Ga2InAuO6 (P-1) | DFT-r2SCAN | calculated band gap 2.34 eV
ordered AlSb0.5As0.5 (R3m) | DFT-HSE06 | calculated band gap 1.19 eV
NiAs-type titanium arsenide (P6_3/mmc) | r2SCAN+rVV10 | calculated band gap 0.00 eV
scandium fluoride (P-31c) | DFT-HSE06 | calculated band gap 9.14 eV
BiCsSe2 (R-3m) | DFT-HSE06 | calculated band gap 1.67 eV
PtMg2Y (Cmcm) | revTPSS | calculated band gap 0.00 eV
ordered Ge0.5Si0.5 (R-3m) | DFT-HSE06 | calculated band gap 1.00 eV [measured: Ge0.5Si0.5 (alloy, amorphous): optical gap = 1.43 eV (film, hydrogenated a-Si,Ge:H, about 50 at.% Ge, magnetron sputtered, Tauc plot)]
RuZrO4 (P2_12_12) | DFT-HSE06 | calculated band gap 0.36 eV
ScAg3GeO5 (Cmc2_1) | DFT-r2SCAN | calculated band gap 1.23 eV
GaZnMn2 (P4/mmm) | DFT-r2SCAN | calculated band gap 0.00 eV
Ag3F8 (P2_1/c) | DFT-HSE06 | calculated band gap 1.51 eV
CmPS3 (P2_12_12_1) | r2SCAN+rVV10 | calculated band gap 1.34 eV
HgAs2S4 (P1) | DFT-HSE06 | calculated band gap 1.58 eV
TcSnO4 (I4_1md) | DFT-HSE06 | calculated band gap 2.26 eV
ClF·HF (P2_1/m) | DFT-HSE06 | calculated band gap 4.62 eV
Hf3O7 (P2_1/c) | r2SCAN+rVV10 | calculated band gap 4.31 eV